Calculated properties

formula & case & functional & remark & VBM depth below vacuum [eV] \\
\hline
SnS & sheet, keeping the SnSe lattice & hybrid DFT (HSE06) & - & 5.23 \\
As$_2$O$_3$ & sheet & rSCAN & - & 6.40 \\
ordered GeS$_{0.5}$Se$_{0.5}$ & sheet & DFT (LDA) & - & 4.48 \\
ordered W$_{0.5}$Mo$_{0.5}$Se$_2$ & sheet, +2% equibiaxial in-plane strain & DFT (LDA) & - & 5.39 \\
Sn$_2$GeS$_6$ & sheet, keeping the Sn$_2$GeSe$_6$ lattice & hybrid DFT (HSE06) & - & 7.60 \\
BiGe$_2$SbS$_5$ & sheet, +1.5% equibiaxial in-plane strain & HSEsol & doubtful & 6.03 \\
ordered Sn$_{0.5}$Ge$_{0.5}$Se$_2$ & sheet & DFT-PBE & - & 5.81 \\
Ta2NiO5 & sheet & DFT (r2SCAN) & - & 5.98 \\
ordered W$_{0.5}$Mo$_{0.5}$S$_2$ & sheet & MS2 & - & 6.00 \\
Pt$_2$SnTe$_6$ & sheet & hybrid DFT (HSE06) & - & 5.11 \\
BiSbSeTe$_2$ & sheet & hybrid DFT (HSE06) & doubtful & 5.61 \\
PbSe & sheet, uniaxially strained in-plane by -0.5%, normal to a shortest lattice vector & rVV10 & - & 4.61 \\
CdInAlTe4 & sheet & HSE06@PBE & - & 4.89 \\
Mg3SnO4 & sheet & SCAN & doubtful & 5.43 \\
Sn$_3$TiS$_8$ & sheet, keeping the ZrSn$_3$S$_8$ lattice & DFT-PBEsol & - & 6.53 \\
ZrNCl & sheet, +1.5% uniaxial strain in its plane, at right angles to a shortest lattice vector, other dimensions held & DFT-PBEsol & - & 6.70 \\
CrOCl & sheet, +0.8% equibiaxial in-plane strain & hybrid DFT (HSE06) & - & 7.66 \\
W$_3$S$_4$Se$_2$ & sheet & DFT (r2SCAN) & doubtful & 5.40 \\
InS & sheet & DFT-PBE & - & 6.35 \\
ordered W$_{0.75}$Mo$_{0.25}$S$_{1.75}$Te$_{0.25}$ & sheet, -2.4% equibiaxial in-plane strain & PW91 & doubtful & 5.21 \\
Sb$_2$Te$_3$ & sheet, -2% equibiaxial in-plane strain & DFT-PBE & - & 4.81 \\
WSSe & sheet & DFT-PBE & - & 5.36 \\
MoTe$_2$ & sheet & DFT (LDA) & - & 5.15 \\
SnZnSSe & sheet, +2% uniaxial strain in its plane, at right angles to a shortest lattice vector & hybrid DFT (HSE06) & doubtful & 5.28 \\